First-principles data

| formula | symmetry | functional | result | measured |
|---|---|---|---|---|
| Th2ScB6C3 | P6/mmm | DFT (r2SCAN) | volume 11.4 Å³/atom | - |
| Ca₃UO₆ (calcium uranium oxide) | R-3 | hybrid DFT (HSE06) | calculated E_gap 4.16 eV | - |
| Li₃NiF₄ (lithium nickel fluoride) | I4/mmm | r2SCAN+U | magnetic moment 0.00 μB/atom | - |
| PtCuSi (platinum copper silicide) | Pnma | DFT (r2SCAN) | magnetic moment 0.00 μB/atom | - |
| Li2NiGa | F-43m | phonons alone in PBEsol, at 300 K | 300 K mean free path of conduction electrons 10.3 nm | - |
| NaLi₃SiO₄ | I4₁/a | DFT (r2SCAN) | ρ 2.49 g/cm3; formation energy with respect to competing phases -29 meV atom⁻¹; cohesive energy 4.94 eV atom⁻¹ | - |
| LiGd2S3 | C2/c | time-dependent LDA | TDDFT principal electron energy-loss peak position 17.1 eV | - |
| KBeBO₃ | P6₃/m | HSE06, on the structure from r2SCAN+rVV10, of the electrons alone, at long wavelengths | index of refraction calculated with HSE06 1.544; HSE06 birefringence 0.101 | - |
| chalcopyrite CuGaSe2 | I-42d | hybrid DFT (HSE06) | calculated E_gap 1.36 eV | band gap 1.68 eV (bulk) |
| NaTh₂Se₄S₂ | Immm | r2SCAN+rVV10, from the optical spectrum | intraband plasma energy ħω_p 4.13 eV | - |
| LiLaSnGe (lithium lanthanum tin germanide) | Cmcm | phonons alone in PBEsol, at 300 K | 300 K mean free path of conduction electrons 9.7 nm | - |
| LuBr₃ (lutetium bromide) | P6₃/mmc | r2SCAN+rVV10 | ρ 4.71 g/cm3; formation energy with respect to competing phases 118 meV atom⁻¹; cohesive energy 4.20 eV atom⁻¹ | LuBr3 (R-3): density 5.17 g/cm³ (given as specific gravity) |
| La₃Ge₂Br₃ | C2/m | r2SCAN+rVV10 | current spin polarization P (majority minus minority) 0.0 %; root-mean-square Fermi speed ⟨v_F²⟩^(1/2) 3.52 10⁵ m/s; minimum plasma frequency over all directions 0.50 eV; resistivity–mean free path product 58.6 10⁻¹⁶ Ω m²; ρ × λ (best axis) 21.8 10⁻¹⁶ Ω m²; ρλ figure of merit along the least favorable axis 603.0 10⁻¹⁶ Ω m² | - |
| Tl₂InBr₂Cl | P-3m1 | r2SCAN+rVV10 | formation enthalpy -0.95 eV atom⁻¹ | - |
| GeSi5P4 | Imm2 | DFT (r2SCAN) | electron DOS mass 0.52 m_0; smallest principal value of the conduction-band effective mass tensor 0.14 m_0; m*e along the heaviest axis 1.61 m_0; energy separation to the next conduction band at the CBM 0.51 eV; density of states effective mass of holes mdh 0.78 m_0; mh* along the lightest direction 0.12 m_0 | - |
| Ra-Pt-Au compound Ra₂PtAu | Amm2 | DFT (r2SCAN) | ρ 10.37 g/cm3; formation energy with respect to competing phases 14 meV atom⁻¹; cohesive energy 3.73 eV atom⁻¹; electronic density of states at the Fermi level N(EF) 0.47 per eV per atom | - |